Calculations on substitutional aluminum (Al_Zn) with additional hydrogen near the a-Al2O3/a-InGaZn4O7 heterointerface (6.7 Å into the amorphous InGaZn4O7 from interface 1) with r²SCAN (remark: one site in one model; not checked against measurements) yield a passivation reaction energy referenced to H2 molecules, with the Fermi level at mid-gap of amorphous InGaZn4O7 (negative = exothermic) of -1.22 eV.

With harmonic transition-state theory on rev-vdW-DF2, we obtain for the reaction CH3O* → HCHO* + H* on Si-terminated Mo3Si(110) (remark: this method missed its lab check on barriers) a 200 °C forward rate constant, log10(k/s⁻¹) of 1.5, a 300 °C forward rate constant, log10(k/s⁻¹) of 3.3, a 400 °C forward rate constant, log10(k/s⁻¹) of 4.6 and a log10 of the reverse rate coefficient in s⁻¹ per surface site at 300 °C, for unit coverages of the reacting species of 10.2.

With HSE06-D3(BJ)//r²SCAN+rVV10 with a CCSD(T) cluster correction, we obtain for the reaction C2H5* → H* + C2H4(g) (β-hydride elimination; the group's β H atom goes to the Si atom that bore the alkyl) at two bonded surface atoms (Si-C2H5 and C-H) on otherwise H-covered (11-20) surface of 4H-SiC (1.07 nm² cell) (remark: not checked against measurements) a forward activation energy of 4.87 eV and an activation energy of the reverse reaction starting from the adsorbed products of 3.64 eV.

With r²SCAN on r²SCAN+rVV10 geometries, we obtain for an unsupported 6-cation-layer (001) slab cleaved from ferroelectric o-HfO2 (Pca21) (polar axis c, 1×2 cell, with 2 × (OH⁻ added on the positive face and H⁺ added on the negative face), doped with 1 Ta for Hf and 1 N for O per 52 Å² cell, dopants in the outermost cation layer at the polarization's positive face) (remark: not checked against measurements; includes a lasting rearrangement of the host) a solution energy (taking up monoclinic TaON and giving off monoclinic HfO2) of -0.763 eV per Ta.

With r²SCAN, we obtain for an O atom (bonded to 3 In and 1 Ga at 2.06 to 2.27 Å) in amorphous indium gallium zinc oxide with an atomic ratio of In:Ga:Zn = 10:1:1 (defect-free, quenched sample 3) (remark: such values missed their lab check; a learned potential made the glass) a ¹⁷O quadrupolar coupling constant C_Q of -2.63 MHz and an electric field gradient asymmetry parameter of 0.83.

With HISS, we obtain for interstitial F in non-crystalline In-Zn oxide of metal ratio In:Zn = 2:1 (at a site where it rests at charge -1 as a fluoride ion, with F bonded to In at 2.17 Å, In at 2.19 Å, In at 2.50 Å, Fermi level at the conduction band minimum, against ½F2) (remark: a learned potential made the glass; not checked against measurements; one site in one model) a formation energy in charge state -1 of -3.20 eV.

Calculations on an O atom (bonded to 2 In and 1 Ga at 1.86 to 2.16 Å) in a-InGaZnO4 at a low density of 4.75 g/cm³ (defect-free, quenched sample 8) with HSE06 on r²SCAN geometries (remark: such values missed their lab check; a learned potential made the glass) yield a ¹⁷O quadrupolar coupling constant C_Q of 5.06 MHz.

With r²SCAN, we obtain for a defect pair of a lattice vacancy and hydrogen in an interstitial position (V(Ge)–H(i)) in diamond-cubic germanium (Fd-3m) (net spin 1 μB at charge -2 and 0 μB at charge -3) (remark: less sure for a partly filled level; other motions may carry the capture; one charge would lose its carrier to a band; depends on the cell's size; such barriers missed their lab check, and real ones can be far lower) a nonradiative hole capture barrier in the Marcus approximation, charge state -3 before capture of 1.30 eV.

Calculations on an O atom (bonded to 2 In, 1 Ga and 1 Zn at 1.88 to 2.42 Å) in amorphous indium gallium zinc oxide with an atomic ratio of In:Ga:Zn = 2:1:1 (defect-free, quenched sample 6) with r²SCAN with semicore states (remark: such values missed their lab check; a learned potential made the glass) yield a ¹⁷O quadrupolar coupling constant C_Q of -1.46 MHz.

With ωB97M-V/SMD//B3LYP-D4 with no outer waters, we obtain for the aqueous conversion of [Cu(C2H3O2)(OH)(H2O)3] (square pyramidal, doublet, ligand bound by 1 carboxyl O) to [Cu(C2H3O2)(OH)(H2O)2] (square planar, doublet, ligand bound by 1 carboxyl O) (balanced by liquid water; ligand, in any protonation state: acetate) (remark: not checked against measurements) a standard free energy change ΔG° at 25 °C of 3.3 kJ mol⁻¹.

Calculations on the initial uptake of MoCl5 after the inhibitor bis(dimethylamino)dimethylsilane (100 Pa; a layer with a one-molecule gap in each cell wherever it stays) on NH2/NH-terminated a-Si3N4 (4.3 and 4.3 nm⁻², respectively) versus OH-terminated a-SiO2 (4.1 nm⁻²) (precursor at 10 Pa) with transition-state theory on r²SCAN+rVV10 (no better than guessing on published processes) (remark: this method missed its lab check on sticking probabilities; first steps on ideal surfaces, not a film's selectivity; one patch of a glass that a learned potential made; the slab has a lower form; this approach missed its lab check on selectivity) yield a log10 of the ratio of the uptake rate on Si3N4 to that on SiO2 at 250 °C of 4.9.

Calculations on an O atom (neighbours Zn at 1.89 Å (which has 4 O), In at 2.03 Å (4 O), In at 2.06 Å (6 O); 3.86 Å from the defect) at an O vacancy (charge +1; the missing O was bonded to 1 In, 1 Ga and 1 Zn; nearest metals In at 2.1 Å, Ga at 2.2 Å, Zn at 2.4 Å, Zn at 3.2 Å and Ga at 3.2 Å) in amorphous indium gallium zinc oxide with an atomic ratio of In:Ga:Zn = 1:3:6 with r²SCAN (remark: not checked against measurements; a learned potential made the glass; it may ionize in a larger cell; this form is never the stable one in HSE06) yield an isotropic ¹⁷O hyperfine constant a_iso of -34.3 MHz, a smallest-magnitude principal component of the oxygen-17 hyperfine interaction of -26.6 MHz, an intermediate-magnitude ¹⁷O A-tensor principal component of -26.7 MHz and a largest-magnitude ¹⁷O A-tensor principal component of -49.7 MHz.

Calculations on the reaction LaFCl2⁺(g) → LaFCl(g) + Cl⁺(g) with ωB97M-V//ωB97X-D3(BJ) (remark: not checked against measurements) yield a dissociation energy D_0 of 8.42 eV.

Calculations on the second transition state in the aqueous cleavage of the Si-N bond of Si(NH2)-NH at a corner of the cage Si4(NH)6, whose other corners bear H (a cluster model of silicon nitride) by HF2⁻ (3 further explicit waters, etchant at 1 mol/L, associative path; at this point: Si-N breaks) with B3LYP-D4/C-PCM yield a length of the Si–N bond to the leaving group of 2.490 Å and a magnitude of the imaginary frequency ν‡ of 133 cm^-1.

With r²SCAN, we obtain for Mg on Hf's site next to N on O's site in monoclinic HfO2 (P21/c) (charge +2, at a 3-fold site of O, C1 symmetry, local vibrational mode: the highest of 2, mainly a stretch of O-N) (remark: its lab check passed, but had no case like this) a vibrational frequency in the harmonic approximation of 1178 cm^-1, a harmonic frequency ω with nitrogen-15 substituted for the defect's nitrogen-14 atom of 1157 cm^-1 and a harmonic LVM frequency with one ¹⁶O located 1.32 Å from the defect N replaced by ¹⁸O of 1153 cm^-1.

Calculations on tricarbonyl(trimethylenemethane)ruthenium adsorbed on a full inhibitor layer of butyltrihydroxysilane (bound by Si(nBu)(OH)3 → SiC4H11O3* + H*; 2.8 per nm²), less one molecule per cell, on methylated amorphous SiO2 with 2.8 × 10¹⁴ Si-CH3/cm² and 1.4 × 10¹⁴ OH/cm² (SiOCH model) (1.45 nm² cell) with r²SCAN+rVV10 (remark: not checked against measurements; one patch of a glass that a learned potential made; the slab may have a lower form) yield a ΔE_ads for the molecularly adsorbed state (negative = stable) of -0.82 eV.

With RPBE//rev-vdW-DF2, we obtain for BH2OH adsorbed on Mo(111) (remark: the same calculation in rev-vdW-DF2 missed its lab check on binding energies) a harmonic free energy of adsorption at 10 Pa and 200 °C of 0.07 eV, a harmonic free energy of adsorption at 10 Pa and 300 °C of 0.33 eV and a harmonic free energy of adsorption at 10 Pa and 400 °C of 0.59 eV.

With r²SCAN+rVV10, we obtain for the reaction Si-O + HF → Si-F + H-O of one molecule with one Si-O bond in Si28B6P4O75 model of BPSG with three B and two P for every 14 Si (at one 1.61 Å bond picked for a low product, with the attacked Si bonded to 4 O, and the leaving O to 1 B and 1 Si at an angle of 130° to the bond) (remark: this method missed its lab check on reaction energies; the glass is a bond-switching model) an energy of the product minus that of the free molecule plus the empty glass of -0.76 eV.

With HSE06 on r²SCAN geometries, we obtain for an O atom (bonded to 3 In and 1 Ga at 2.10 to 2.23 Å) in amorphous In-Ga-O with In:Ga = 1:2 (defect-free, quenched sample 1) (remark: such values missed their lab check; a learned potential made the glass) a ¹⁷O quadrupolar coupling constant C_Q of -1.80 MHz.

With HISS, we obtain for interstitial O in non-crystalline Ga-Zn oxide of metal ratio Ga:Zn = 1:5 (at a site where it rests at charge 0 as a peroxide ion, with O bonded to Zn at 1.94 Å, Zn at 2.00 Å, and O bonded to Zn at 1.96 Å, Zn at 1.97 Å) (remark: a learned potential made the glass; not checked against measurements, and a related check on crystals missed; a single hole may be bound too weakly; one site in one model) an effective electron–electron correlation energy U of -0.84 eV.

With PBEsol with a finer k-mesh on r²SCAN+rVV10 geometries, we obtain for a w-Al0.67Sc0.33N(0001) capacitor with RuO2-terminated SrRuO3(001) electrodes under short-circuit boundary conditions (8 cation planes thick, ordered alloy with zigzag chains of the rarer cation, cubic perovskite SrRuO3 strained to fit the film, single domain) (remark: the same calculation in r2SCAN+rVV10 missed its lab check; the electrode is strained by up to 6.2%; an electrode reconstructed; an interface reacted; a band edge is near the Fermi level in r2SCAN+rVV10, so carriers may spill into the film; includes any change in the interface's bonding) an n-type SBH difference between polarization states (away from minus toward the electrode) of 1.23 eV.

With rev-vdW-DF2, we obtain for an ordered monolayer of the phosphonic acid C11H23O3P (R-PO(OH)2 → RPO3H* + H*, R = undec-10-enyl, H* on a surface anion) on alpha-phase Al2O3 with a clean exposed (0001) plane (5.11 molecules per nm², 1 per cell) (remark: protons moved, so the layer isn't quite the equation's product; includes a rearrangement of the surface) a N_gauche in the tails of 0 per cell, an average number of molecule–surface bonds of 3 per molecule and an average length of the bonds between the molecule's oxygen and surface aluminum of 1.84 Å.

Calculations on RuO adsorbed on Al-terminated RuAl(100) precovered with 20.5 O per nm² (1.07 nm² cell) with rev-vdW-DF2 (remark: the surface itself rearranges; the layer rearranges into a higher form than its reference, and a lower one may exist; the layer has a lower arrangement that the search missed; may include a further rebuilding of the surface) yield a total net Bader charge summed over the adsorbate atoms of -1.93 e, an adsorption-induced work function shift Δφ of -0.41 eV and a highest-frequency harmonic mode of the adsorbate of 686 cm^-1.

With CCSD(T)//ωB97X-D3(BJ), we obtain for the gas-phase dissociation PH2Me → PHMe + H (remark: not checked against measurements) a bond dissociation energy at 0 K of 3.42 eV.

With r²SCAN+rVV10, we obtain for the reaction AlMe3 → AlMe2* + Me* (AlMe3 = trimethylaluminium) at a full inhibitor layer of butanethiol (bound by BuSH → C4H9S* + ½ H2; 5.7 per nm²) on bare Ru(0001) slab (1.57 nm² cell) (remark: not checked against measurements; the inhibitors move aside, over an unknown barrier; the top may be a constrained point on the way into the layer) a ΔE‡ relative to the separated reactants of 1.33 eV.

With transition-state theory on r²SCAN+rVV10, we obtain for the reaction Si-O + HF → Si-F + H-O of one molecule with one Si-O bond in amorphous phase of Zn2SiO4 (at one 1.6 Å bond picked for a low transition state, with the attacked Si bonded to 4 O, and the leaving O to 1 Si and 1 Zn at an angle of 109° to the bond) (remark: not checked against measurements; a learned potential made the glass; other bonds change too; may be several orders of magnitude too high; the search is unsure in glasses with a metal; the molecule is no longer intact at the start; rough, as the saddle's unstable mode wasn't resolved; a higher saddle may lie on the way; no tunnelling or back reaction) an intrinsic rate constant at 25 °C with the molecule in place at the bond (log10 of the value in s⁻¹) of 1.9.

Calculations on the gas-phase dissociative electron attachment e⁻ + AuMe → Au⁻ + CH3 with ωB97M-V//ωB97X-D3(BJ) (remark: not checked against measurements) yield a thermochemical threshold at 0 K of 0.64 eV.

With optB88-vdW//r²SCAN+rVV10, we obtain for the reaction Ru(EtCp)2 → Ru(EtCp)* + EtCp* (Ru(EtCp)2 = bis(ethylcyclopentadienyl)ruthenium) on hydroxylated monoclinic ZrO2(-111), with 4.5 bridging OH per nm² (1.33 nm² cell) (remark: not checked against measurements) an energy change of reaction from isolated reactants to adsorbed products of 0.74 eV.

With r²SCAN, we obtain for a defect pair of hydrogen in an interstitial position and hydrogen in an interstitial position (H(i)–H(i)) in cuprite copper(I) oxide (charge 0) a Q_Cu (Bader, single atom at r = 3.4 Å from the defect centre) of 0.55 e, a Q_Cu (Bader, single atom at r = 3.5 Å from the defect centre) of 0.56 e, a Q_O (Bader, single atom at r = 3.5 Å from the defect centre) of -1.11 e, an average net Bader charge of 2 copper atoms at a distance of 3.6 Å from the defect centre of 0.56 e, an average net Bader charge of 2 oxygen atoms at a distance of 3.6 Å from the defect centre of -1.09 e and a Q_Cu (Bader, single atom at r = 3.8 Å from the defect centre) of 0.58 e.

With r²SCAN+rVV10, we obtain for TiN(111), with a full layer of O in the places of the next N, after adsorbing 12.9 Cl per nm² (0.93 nm² cell) (remark: a rebuilt layer, which a real surface needn't reach) an avg. Bader partial charge, added Cl on 1 Ti of -0.50 e and a ⟨d(Cl–Ti)⟩ for added Cl bonded to 1 Ti of 2.190 Å.

Calculations on the reaction SiMe2(NMe2)2 → SiMe2(NMe2)* + NMe2* (SiMe2(NMe2)2 = bis(dimethylamino)dimethylsilane) on disordered RuO2/Ru(0001) with 3.8 OH nm⁻², a stand-in for ruthenium's native oxide (1.57 nm² cell, gas at 10 Pa) with transition-state theory on optB88-vdW//r²SCAN+rVV10 (remark: r2SCAN+rVV10 missed its lab check on sticking probabilities; includes a change of the surface's moments; includes a rearrangement of the surface; its electronic state is in doubt; one patch of a glass that a learned potential made; with estimated vibrations) yield a log10 of the net rate per site in s⁻¹ at 150 °C, ignoring competing reactions of -0.4, a log10 of the net rate per site in s⁻¹ at 250 °C, ignoring competing reactions of 0.2, a log10 of the net rate per site in s⁻¹ at 350 °C, ignoring competing reactions of -0.2 and a log10 of the net rate per site in s⁻¹ at 450 °C, ignoring competing reactions of -0.6.

Calculations on the Ge–Si oxidation reaction between HO2⁻ and the GeH(GeH3)2–SiH3 molecular cluster model of SiGe in aqueous solution (3 further explicit waters, etchant at 1 mol/L, multistep oxidation) with r²SCAN-D4/SMD//B3LYP-D4 (remark: this method missed its lab check; the vibrations don't confirm a saddle) yield a Gibbs free energy of TS2 (Ge–Si bond cleavage) relative to the separated reactants at 25 °C of 34.4 kJ mol⁻¹.